Calculated properties

r2SCAN+rVV10 gives CsCu7 (P-3m1, #164) a magnetization M of 0.00 μB per atom.